Simulation summary

Formula	Functional	Reaction energy of the hop [eV]	Diffusion barrier [eV]
H migration along the Si⁰–Si²⁺–CH2 pathway (CH2 in place of O) at the Si(110)/SiO2 interface (model H, entry 20, Si–Si distance 2.40 Å, Si–O–Si angle 129°) under +3.0% strain	HSE06 hybrid DFT	0.382	1.62
O hopping along O-Si⁴⁺-O in amorphous SiO2 with an oxygen vacancy (around 63: Si-O-Si 127° and 147°)	PET-MAD (a learned potential)	-1.03	0.993
Ge hop at a rough Si(001)–SiO2 boundary (path Si²⁺-O-Si⁴⁺, across 15, θ(Si-O-Si) = 142°, strain ε = -4.5%)	HSE06 hybrid DFT	0.499	0.83
boron diffusion via the Si⁰–Si²⁺–O pathway at a rough SiO2/Si(001) interface (entry 56: d(Si–Si) = 2.47 Å, ∠Si–O–Si = 160°)	PET-MAD (a learned potential)	-0.107	0.932
P hopping along Si⁰-C(for Si²⁺)-O at a Si(001)/SiO2 interface, model B (entry 20: Si-Si 2.36 Å, Si-O-Si 142°)	PET-MAD (a learned potential)	-1.15	0.838
Sb hopping along Si⁰-Si¹⁺-O at a Si(111)/SiO2 interface, model A (entry 40: Si-Si 2.33 Å, Si-O-Si 140°)	PET-MAD (a learned potential)	-0.500	0.949
atom of sulfur moving across linkage 21 (Si²⁺-O-Si⁴⁺, bond angle of 150 degrees) at the -1.5%-strained model B interface between Si(001) and SiO2	r2SCAN (VASP, on a learned potential's structure, mesh: 2)	0.177	0.756
Si diffusion via Si⁰-Si³⁺-O in SiO2/Si(110) interface model D (entry 1, d(Si-Si) = 2.29 Å, ∠Si-O-Si = 115°)	PET-MAD (a learned potential)	-0.0293	0.28
As hopping along Si²⁺-O-Si⁴⁺ at a Si(001)/SiO2 interface, model A (across 21: Si-O-Si 148°)	HSE06 (VASP, on relaxed structures)	0.492	1.07
single Ge migration step along the Si⁰–C–CH2 linkage (C and CH2 occupying the Si¹⁺ and O positions, respectively) at the interface of SiO2 with (110) silicon, under an applied strain of -1.5% (structural model A, entry 46, 2.36 Å Si–Si bond, 146° Si–O–Si angle)	r2SCAN (VASP, on a learned potential's structure, spin orbit: False)	-0.690	2.01
H migration along O–Al–O (Al substituting for Si⁴⁺) in amorphous SiO2 under +3.0% strain (model A, site 12, Si–O–Si angles 123° and 154°)	PET-MAD (a learned potential)	0.282	0.711
carbon migration along the Si⁰–Si³⁺–O pathway in model A of the interface between (001) silicon and SiO2 (entry 2, with Si–Si bond length 2.33 Å and Si–O–Si bond angle 124°) under an applied strain of +0.6%	PET-MAD (a learned potential)	4.59	4.99
germanium jump along Si¹⁺–Se–Si⁴⁺ with selenium on the oxygen site at the +4.0%-strained Si(110)/SiO2 interface (model A, across the 150° Si–O–Si bridge at site 28)	HSE06 hybrid DFT	-0.095	0.77
phosphorus diffusion step along a linkage running from Ge at the Si(III) position through CH2 at the O position to Si(IV) at the interface between Si(110) and SiO2 (model A, across 19, 143° Si–O–Si angle), strained by +4.4%	PET-MAD (a learned potential)	0.340	0.944
S hop O → Si⁴⁺ → NH in model E of a-SiO2 with NH substituted for O (around 31, Si–O–Si angles 120° and 120°)	PET-MAD (a learned potential)	-0.387	1.38
Si⁰–Si²⁺–O diffusion pathway for beryllium at the interface between (001) silicon and SiO2 (model A, entry 12: Si–Si = 2.33 Å, Si–O–Si = 138°) subjected to +2.0% strain	PET-MAD (a learned potential)	-0.983	0.128
Ga hop along O–Y–O (Y for Si⁴⁺, Si(110)/SiO2 interface, model C, ε = +4.0%, around site 2, θ(Si–O–Si) = 123°, 140°)	PET-MAD (a learned potential)	0.139	0.194
O hopping along Ge(for Si⁰)-Si²⁺-CH2(for O) at a Si(111)/SiO2 interface, model C (entry 45: Si-Si 2.42 Å, Si-O-Si 139°) with charge +1	r2SCAN (VASP, relaxed)	1.35	3.74
Si⁰–Si²⁺–O migration pathway for lithium at the interface between (001) silicon and SiO2 (strain +6.0%, charge state +1, model A, entry 20: Si–Si = 2.36 Å, Si–O–Si = 139°)	HSE06 (CP2K, on relaxed structures)	-0.845	0.0853
O migrating along C-CH2-Si⁴⁺ (C substituting for Si⁴⁺ and CH2 for O) in amorphous SiO2 (model B, across 1, Si-O-Si bond angle 114°) under -2.1% strain	PET-MAD (a learned potential)	-2.55	0.587
Ga migration along O–Si⁴⁺–O at the Si(001)/SiO2 interface (model A, site 30, Si–O–Si angles 161° and 154°)	r2SCAN (VASP, on a learned potential's structure)	0.286	0.286
O diffusion via the Si²⁺-BH-Si⁴⁺ pathway with BH substituted for the bridging O in the thick Si(001)/SiO2 interface model F (across 24, Si-O-Si bond angle 159°)	PET-MAD (a learned potential)	-0.626	2.52
Cu hopping along Si⁰-Si³⁺-S(for O) at a Si(111)/SiO2 interface, model E (entry 33: Si-Si 2.43 Å, Si-O-Si 131°)	PET-MAD (a learned potential)	-0.255	0.0403
O hopping along C(for Si⁴⁺)-O-Si⁴⁺ in amorphous SiO2, model A (across 1: Si-O-Si 119°)	PET-MAD (a learned potential)	6.1e-05	1.28
Si migration along B–Si³⁺–O at the Si(001)/SiO2 interface (B substituting for Si⁰, model A, entry 25, d(Si–Si) = 2.34 Å, ∠Si–O–Si = 140°)	PET-MAD (a learned potential)	-0.326	0.727
Ga hop at Si(001)/SiO2 (interface model B, ε = +3.0%, path Ge→O→Si²⁺, Ge in place of Si²⁺, across site 13, θ(Si-O-Si) = 143°)	r2SCAN (CP2K, on a learned potential's structure, spin orbit: False)	1.12	1.41
zinc jump along Si(IV)-O-Si(IV) in +7.0%-strained amorphous SiO2 (model B, across bridge 33, Si-O-Si bond angle of 140°)	PET-MAD (a learned potential)	0.0815	2.28
platinum jump along Si(IV)-O-Si(IV) in amorphous SiO2 model A (across bridge 3, Si-O-Si bond angle of 123°)	PET-MAD (a learned potential)	-0.0613	0.98
Al hopping along Si⁰-Si²⁺-O at a rough Si(001)/SiO2 interface (entry 8: Si-Si 2.30 Å, Si-O-Si 132°)	PET-MAD (a learned potential)	-0.659	1.21
N jump between two O neighbors of Si⁴⁺ around site 13 in oxygen-deficient amorphous SiO2 (one O vacancy, Si-O-Si = 120° and 151°)	r2SCAN (VASP, on a learned potential's structure)	-0.621	5.15